Calculated properties

| Crystal | Symmetry | System | Method | Remark | Result |
|---|---|---|---|---|---|
| AlN(10-10) with one NH₂ adsorbed at each top-layer Al site and one H at each top-layer N site | - | N atom (in H4HfN2; bonded to 2 H and Hf; accepting an H bond from N; one of 2 alike) of the adsorbed product of the step N-H* + N-Hf(NH2)3* → (N)2Hf(NH2)2* + NH3 (earlier: HfCl4 binds at N-H and loses Cl as HCl, then NH3 replaces the grafted group's Cl with NH2, releasing HCl (three times)), surface coverage 1.08 nm⁻² | r2SCAN ΔSCF on r2SCAN+rVV10 geometries | not checked against measurements; the product may have lower forms | N 1s CLS relative to N coordinated to 3 H in an isolated NH₃ molecule -3.30 eV; initial-state N 1s chemical shift referenced to N bonded to 3 H atoms in the free NH₃ molecule -0.57 eV; final-state component ΔE_final of the N 1s shift from N bonded to 3 H in NH₃ gas -2.73 eV |
| Ru(0001) surface with a 1/4 ML p(2×2) oxygen adlayer in hcp hollow sites | - | N atom (in C2H6N; bonded to 2 C, and to 2 Ru of the surface) of the adsorbed product of the step Ti(NMe2)4 → Ti(NMe2)3* + NMe2*, surface coverage 0.99 nm⁻² | r2SCAN ΔSCF on r2SCAN+rVV10 geometries | not checked against measurements; the product may have lower forms | N 1s binding energy shift with respect to N bound to 2 C and one Ti in gas-phase TDMAT (work function of the adsorbate-free surface added) 1.02 eV; initial-state part of the N 1s shift (relative to N bonded to 2 C and Ti in gaseous Ti(NMe2)4, after adding the adsorbate-free surface's work function) 3.54 eV; final-state (screening) part of the N 1s shift (relative to N bonded to 2 C and Ti in gaseous Ti(NMe2)4, after adding the adsorbate-free surface's work function) -2.52 eV |
| clean, distorted cubic TaN(100) surface | - | N atom (bonded to 2 H and C) of intact adsorbed aniline, surface coverage 0.65 nm⁻² | r2SCAN ΔSCF on r2SCAN+rVV10 geometries | not checked against measurements; the thin slab distorts; the surface is metastable, as it has a lower form; the slab is probably too thin, so it may be 0.4 eV off | core-level N 1s binding-energy shift (relative to N bonded to 2 H and C in gaseous aniline, after adding the adsorbate-free surface's work function) -1.68 eV; initial-state part of the N 1s shift (relative to N bonded to 2 H and C in gaseous aniline, after adding the adsorbate-free surface's work function) 0.78 eV; final-state (screening) part of the N 1s shift (relative to N bonded to 2 H and C in gaseous aniline, after adding the adsorbate-free surface's work function) -2.46 eV |
| SiO₂-covered Si₃N₄ | - | N atom (bonded to 2 Si at 1.62 to 1.65 Å with an angle of 140°; 3.2 Å from the defect's centre; 2.5 Å into the amorphous Si3N4 from the interface) at a Si dangling bond (backed by two N and one O) (charge -1; 0.2 Å into the amorphous Si3N4 from the interface) in a stack | r2SCAN ΔSCF on HSE06 geometries | atoms' shifts narrowly missed their lab check; one small model of the interface | ΔEB(N 1s) referenced to the average line position inside the a-Si₃N₄ layer without the defect -2.31 eV |
| α-cristobalite SiO2(101) with 4.9 F per nm² | - | N atom (bonded to 2 C and Si, and to Si of the surface) of intact adsorbed SiMe3(NMe2), coverage 0.61 per nm² | PBEsol ΔSCF on r2SCAN+rVV10 geometries | not checked against measurements | N 1s core-level shift relative to N bonded to 2 C and one Si in gas-phase SiMe3(NMe2) 2.01 eV |
| wurtzite GaN | P6₃mc | complex of substitutional tin on the gallium site and interstitial nitrogen, charge 0, atom: N with 1 N at 1.57 Å, 2 Ga at 1.83 to 2.00 Å and 1 Sn at 2.08 Å, part of the defect | r2SCAN ΔSCF | such values missed their lab check | N 1s BE shift vs. pristine crystal -0.35 eV; N 1s initial-state CLS vs. defect-free bulk -0.47 eV; screening contribution to the N 1s binding-energy shift with respect to the pristine crystal 0.12 eV |
| β-Si3N4 | P63/m | vacancy of N next to a vacancy of Si, charge -1, on the N site with 3 Si at 1.73 Å and the N site with 3 Si at 1.73 to 1.74 Å, atom: N with 1 N at 1.52 Å and 2 Si at 1.72 to 1.76 Å, part of the defect | HSE06 ΔSCF on r2SCAN geometries | such values missed their lab check | N 1s core-level binding energy shift relative to the average over N sites in the perfect crystal 0.61 eV |
| H/Si(100)-(2×1) (1 ML, one H per dimer atom) | - | N atom (in C9H17HfN2; bonded to 2 C and Hf; one of 2 alike) of the adsorbed product of the step Si-H* + HfCp(NMe2)3 → Si-Hf(C5H5)(NMe2)2* + HNMe2, surface coverage 0.85 nm⁻² | HSE06 ΔSCF on r2SCAN+rVV10 geometries | not checked against measurements; the product may have lower forms | N 1s CLS (reference: N bonded to 2 C and 1 Hf in CpHf(NMe2)3 gas) -0.20 eV |
| HfO₂(-111) (monoclinic, fluorinated, F coverage 18.3 nm⁻²) | - | N atom (bonded to 2 C and Si, and to Hf of the surface; one of 2 alike) of intact adsorbed SiMe2(NMe2)2, surface coverage 0.76 nm⁻² | r2SCAN ΔSCF on r2SCAN+rVV10 geometries | not checked against measurements; the surface is metastable, as it has a lower form; a bond of the surface opens | N 1s core-electron binding energy shift (ΔCEBE) from N with 2 C and one Si as bonded neighbors in an isolated Me2Si(NMe2)2 molecule 2.93 eV; initial-state contribution to the N 1s core-level shift relative to N bonded to 2 C and Si in gas-phase SiMe2(NMe2)2 4.09 eV; N 1s final-state shift referenced to N bonded to 2 C and Si in the free Me2Si(NMe2)2 molecule -1.16 eV |
| h-BN | P6₃/mmc | nitrogen on the boron site, at the measured lattice, charge 0, atom: N with 3 N at 1.48 Å, part of the defect | HSE06 ΔSCF on r2SCAN geometries | such values missed their lab check | N 1s BE shift vs. pristine crystal 3.68 eV |
| clean C54-TiSi₂(001) slab | - | N atom (bonded to C and N, and to Ti of the surface) of intact adsorbed benzotriazole, surface coverage 0.64 nm⁻² | r2SCAN ΔSCF on r2SCAN+rVV10 geometries | not checked against measurements; the thin slab distorts; the surface is metastable, as it has a lower form | core-level N 1s binding-energy shift (relative to N bonded to N and C in gaseous benzotriazole, after adding the adsorbate-free surface's work function) -2.39 eV; initial-state part of the N 1s shift (relative to N bonded to N and C in gaseous benzotriazole, after adding the adsorbate-free surface's work function) 0.86 eV; final-state (screening) part of the N 1s shift (relative to N bonded to N and C in gaseous benzotriazole, after adding the adsorbate-free surface's work function) -3.25 eV |
| Ir(111) surface with a 1/4 ML (2×2) oxygen overlayer in fcc hollow sites | - | N atom (bonded to 2 C and Ta; N-C 1.45 to 1.46 Å, N-Ta 2.04 Å; one of 2 alike) of intact adsorbed Ta(NMe2)5, surface coverage 0.98 nm⁻² | PBEsol ΔSCF on r2SCAN+rVV10 geometries | not checked against measurements; at best metastable, as a reacted form is lower; the hole is probably overscreened in this small cell | core-level N 1s binding-energy shift (relative to N bonded to 2 C and Ta in gaseous Ta(NMe2)5, 1.45, 1.45 and 2.04 Å from its heavy neighbours, after adding the adsorbate-free surface's work function) 0.64 eV |
| clean CoSi₂(111) surface with Si–Co–Si trilayer termination | - | N atom (bonded to H, C and Si) of intact adsorbed SiH2(NHtBu)2, surface coverage 0.91 nm⁻² | r2SCAN ΔSCF on r2SCAN+rVV10 geometries | not checked against measurements; at best metastable, as a reacted form is lower | core-level N 1s binding-energy shift (relative to N bonded to H, C and Si in gaseous SiH2(NHtBu)2, after adding the adsorbate-free surface's work function) -0.19 eV; initial-state part of the N 1s shift (relative to N bonded to H, C and Si in gaseous SiH2(NHtBu)2, after adding the adsorbate-free surface's work function) 1.64 eV; final-state (screening) part of the N 1s shift (relative to N bonded to H, C and Si in gaseous SiH2(NHtBu)2, after adding the adsorbate-free surface's work function) -1.83 eV |
| hydroxyl-terminated α-Al₂O₃(0001) at a bridging OH coverage of 15.3 nm⁻² | - | N atom (in C3H8HfN; bonded to 2 C and Hf) of the adsorbed product of the step O-H* + (O)2Hf(NEtMe)2* → (O)3Hf(NEtMe)* + HNEtMe (earlier: Hf(NEtMe)4 binds at O-H and loses NEtMe as HNEtMe, then the grafted group loses NEtMe as HNEtMe to another O-H), surface coverage 0.73 nm⁻² | PBEsol ΔSCF on r2SCAN+rVV10 geometries | not checked against measurements; the product may have lower forms | change in N 1s binding energy from its value for N bonded to 2 C and one Hf in tetrakis(ethylmethylamido)hafnium(IV) vapour -1.17 eV |
| pristine rhodium (111) substrate | - | N atom (bonded to 2 H and C, and to Rh of the surface) of intact adsorbed MeNH2, surface coverage 1.01 nm⁻² | r2SCAN ΔSCF on r2SCAN+rVV10 geometries | not checked against measurements | core-level N 1s binding-energy shift (relative to N bonded to 2 H and C in gaseous MeNH2, after adding the adsorbate-free surface's work function) -0.06 eV; initial-state part of the N 1s shift (relative to N bonded to 2 H and C in gaseous MeNH2, after adding the adsorbate-free surface's work function) 3.29 eV; final-state (screening) part of the N 1s shift (relative to N bonded to 2 H and C in gaseous MeNH2, after adding the adsorbate-free surface's work function) -3.35 eV |
| slab of Al₀.₂₅Ga₀.₇₅N with Si₃N₄-covered polar faces | - | N atom (bonded to 1 H at 1.02 Å and 2 Si at 1.77 to 1.80 Å; 1.8 Å into the amorphous Si3N4 from the interface at the N face (000-1) of Al0.25Ga0.75N) in a stack | r2SCAN ΔSCF on HSE06 geometries | atoms' shifts narrowly missed their lab check; one small model of the interface; includes this model's interface dipole | ΔEB(N 1s) referenced to the average line position inside the Al₀.₂₅Ga₀.₇₅N 0.88 eV |
| Si3N4 on the polar faces of GaN | - | N atom (bonded to 2 Si at 1.69 Å with an angle of 131°; 4.8 Å from the defect's centre; 1.6 Å into the amorphous Si3N4 from the interface at the N face (000-1) of GaN) at an N vacancy (charge -1; 5.5 Å into the amorphous Si3N4 from the interface at the Ga face (0001) of GaN) in a stack | r2SCAN ΔSCF on HSE06 geometries | atoms' shifts narrowly missed their lab check; one small model of the interface; includes a wider rearrangement of the stack; atoms move off their sites; a bond of the stack has broken | N 1s BE shift vs. the same atom without the defect -0.15 eV |
| Si3N4 on Si(111) | - | N atom (bonded to 3 Si at 1.75 to 1.83 Å; 5.5 Å into the amorphous Si3N4 from the interface) in a stack | HSE06 ΔSCF | atoms' shifts narrowly missed their lab check; one small model of the interface | N 1s core-level shift with respect to the mean binding energy in the a-Si₃N₄ interior 0.40 eV |
| (110) surface of molybdenum with a 2×1 superstructure of oxygen in threefold hollows at half-monolayer coverage | - | N atom (in N2; bonded to N) of reacted N2O (split into N2 (on Mo) and O (on Mo)), surface coverage 0.89 nm⁻² | RPBE ΔSCF on r2SCAN+rVV10 geometries | not checked against measurements; other products may be lower | core-level N 1s binding-energy shift (relative to N bonded to N and O in gaseous N2O, after adding the adsorbate-free surface's work function) -8.45 eV |
| c-In₂O₃ | - | complex of substitutional nitrogen on the oxygen site and substitutional tin on the indium site, charge 0, on the In site with 6 O at 2.18 Å, atom: N with 1 Sn at 2.07 Å and 3 In at 2.12 to 2.19 Å, part of the defect | PBEsol ΔSCF on r2SCAN geometries | such values missed their lab check | N 1s core-level binding energy shift relative to substitutional N on the O site in charge state -1 0.66 eV |
| Al2O3 on GaN(0001) | - | N atom (bonded to 3 Ga at 1.93 to 1.97 Å and 1 Al at 1.98 Å; 3.5 Å from the defect's centre; 0.8 Å into the GaN from the interface at the N face (000-1) of GaN) at interstitial H (charge +1; 2.3 Å into the GaN from the interface at the N face (000-1) of GaN) in a stack | HSE06 ΔSCF | atoms' shifts narrowly missed their lab check; one small model of the interface; the glass has partly ordered | N 1s core-level shift (CLS) from the mean binding energy inside the GaN in the absence of the defect 0.43 eV |
| pristine GaAs(110) | - | N atom (bonded to 2 C and Si, and to Ga of the surface) of intact adsorbed SiMe3(NMe2), surface coverage 0.74 nm⁻² | PBEsol ΔSCF on r2SCAN+rVV10 geometries | not checked against measurements | N 1s core-level shift relative to N bonded to 2 C and one Si in gas-phase SiMe3(NMe2) 0.63 eV |